formula, case, theory, remark, result
"β-Si3N4(10-10) (NH2: 4.5 nm⁻², NH: 4.5 nm⁻²)", "band of the scissor of NH2 bonded to Si (6 modes per cell), 1.3 nm² cell", HSE06-D3(BJ), such values missed their lab check in r2SCAN+rVV10, harmonic vibrational frequency (intensity-weighted average) 1589 cm⁻¹
"hydroxylated monoclinic HfO2(-111), with 2.3 terminal OH and 2.3 bridging OH per nm²", "band of the bend of NH bonded to C and Hf (mixed with the bend of CH bonded to two C; C-C stretch of CH bonded to two C; the higher in wavenumber of 2 such; one mode per cell) at the reacting site after the step OH* + aniline → NHPh* + H2O, 1.3 nm² cell", rev-vdW-DF2, such values missed their lab check in r2SCAN+rVV10; the product may have lower forms, harm. freq. 1181 cm⁻¹
α-cristobalite SiO2(101) with 4.9 single silanols per nm², "band of the bend of OH bonded to Si (the 3rd highest in wavenumber of 3 such; one mode per cell) at the reacting site after the step O-H* + SiMe2(NMe2)2 → O-SiMe(NMe2)2* + CH4, 1.6 nm² cell", rev-vdW-DF2, "such values missed their lab check in r2SCAN+rVV10; the product may have lower forms; less sure, as it couples to atoms that were held", harm. freq. 902 cm⁻¹
otherwise H-covered Si(001)-2×1, "band of the rock of NH2 bonded to Ge (one mode per cell) at the reacting site after the step NH3(g) → NH2* + H* (at the two atoms of one dimer (bare Ge and bare Ge)), 2.4 nm² cell", r2SCAN+rVV10, the product may have lower forms, harm. freq. 881 cm⁻¹; vibrational wavenumber in the harmonic approximation with hydrogen exchanged for deuterium 652 cm⁻¹
hydroxylated α-Al2O3(0001) slab bearing 15.3 bridging OH per square nanometer of surface, "band of the antisymmetric Mo-F stretch of F bonded to Mo (4 modes per cell) at the reacting site before the step O-MoF5* + H2O → O-MoF4(OH)* + HF (earlier: MoF6 binds at O-H and loses F as HF), 1.4 nm² cell", rev-vdW-DF2, "such values missed their lab check in r2SCAN+rVV10; less sure, as it couples to atoms that were held", harmonic vibrational frequency (intensity-weighted average) 595 cm⁻¹
4H-silicon carbide, "H in an interstitial position neighboring a vanadium substitutional on Si, 4H polytype, charge +1, C1 but nearly Cs symmetry, local vibrational mode: the highest of 2, mainly a stretch of C-H", RPBE at r2SCAN's lattice, "rough, as the stretch pulls hard on its neighbours", harm. freq. 2931 cm⁻¹